DFT results

According to HSE06 at r²SCAN's lattice, Si_C-O_C in 4H-SiC (4H polytype, charge 0, C1 symmetry, atom: the defect's O, with 2 Si as neighbours) has a largest wavenumber from the one-atom partial Hessian (rest of the lattice frozen) of 828 cm⁻¹. According to rev-vdW-DF2, the reaction MoCl5(g) + 13/4 SiH3Cl(g) → MoSi2(s) + 5/4 SiCl4(g) + 13/4 H2(g) + 13/4 HCl(g) (remark: this method missed its lab check, putting depositions too far uphill) has an electronic contribution to the reaction energy of -2.63 eV, a ΔrG at 200 °C, pi = 1 bar for every gas of -4.32 eV, a ΔrG at 300 °C, pi = 1 bar for every gas of -4.64 eV and a ΔrG at 400 °C, pi = 1 bar for every gas of -4.97 eV. At the r²SCAN+rVV10 level, CF3C2H4SH adsorbed on bare Cu(111) (0.88 nm² cell) shows a minimum interatomic distance between S of the adsorbed molecule and Cu of the substrate surface of 2.34 angstrom and a total Bader charge of the adsorbed molecule of 0.04 e. According to r²SCAN+rVV10, the etch step SF6(g) → 3 F (each on 1 Pt) + SF3 (near the surface, with no covalent bond to it), where the SF3 is held as a cation (SF6 breaking its S-F bond) on bare Pt(111) (1.07 nm² cell) (remark: a structure isn't fully relaxed) has a fluorine-sulfur distance in the transition-state geometry, for the bond that breaks of 1.95 angstrom and a minimum possible magnitude of the TS imaginary frequency of 365 cm⁻¹.